Calculations on the (100) surface of AuSn2 (space group Pbca) (6.9 Å film) with DFT-LDA yield a density of states N(E) averaged over approximately EF ± 0.2 eV of 0.460 states/eV per atom.

Calculations on HgBa(110) surface (space group Pm-3m, cubic) (slab thickness = 11.6 Å) with PW91 yield a density of states N(E) averaged over approximately EF ± 0.2 eV of 0.852 states/eV per atom.

Calculations on FeB-type titanium monosilicide(100) surface (space group Pnma, orthorhombic) (slab thickness = 16.3 Å) with PW91 yield a density of states N(E) averaged over approximately EF ± 0.2 eV of 0.496 states/eV per atom.

Calculations on the (100) surface of TiAl3-type Pd3In (space group I4/mmm) (8.2 Å film) with GGA-PBEsol yield a density of states N(E) averaged over approximately EF ± 0.2 eV of 0.567 states/eV per atom.

With optB88-vdW, we obtain for the (001) surface of C54 TiGe2 (space group Fddd) (11.0 Å film) a density of states N(E) averaged over approximately EF ± 0.2 eV of 0.775 states/eV per atom.

With WC, we obtain for Al2CoRh(110) surface (space group P4/mmm, tetragonal) (slab thickness = 6.2 Å) a density of states N(E) averaged over approximately EF ± 0.2 eV of 0.588 states/eV per atom, a spin polarization ratio near the Fermi energy of -16.44 % and a highest spin magnetic moment among all atomic sites of 0.358 μB.

With GGA-PBE, we obtain for MnYAs2(100) surface (space group P4/nmm, tetragonal) (slab thickness = 5.8 Å) a density of states N(E) averaged over approximately EF ± 0.2 eV of 0.618 states/eV per atom, a spin polarization ratio near the Fermi energy of -34.59 % and a highest spin magnetic moment among all atomic sites of 2.785 μB.

With optB86b-vdW, we obtain for ordered Zr0.5Ti0.5(10-10) surface (space group P-3m1, trigonal) (slab thickness = 5.3 Å) a density of states N(E) averaged over approximately EF ± 0.2 eV of 1.635 states/eV per atom.

Calculations on vanadium-gallium (space group Cmmm, orthorhombic) with PW91 yield a density of states N(E) averaged over approximately EF ± 0.2 eV of 1.137 states/eV per atom and a mean Fermi velocity ⟨vF⟩ of 2.823 10⁵ m/s.

Calculations on hexagonal close-packed sodium(0001) surface (slab thickness = 9.3 Å) with RPBE yield a density of states N(E) averaged over approximately EF ± 0.2 eV of 0.495 states/eV per atom.

Calculations on RhRu2(001) surface (space group Cmcm, orthorhombic) (slab thickness = 6.4 Å) with r²SCAN yield a density of states N(E) averaged over approximately EF ± 0.2 eV of 1.320 states/eV per atom.

With DFT-LDA, we obtain for Tl2Ba(10-10) surface (space group P63/mmc, hexagonal) (slab thickness = 13.6 Å) a density of states N(E) averaged over approximately EF ± 0.2 eV of 0.841 states/eV per atom.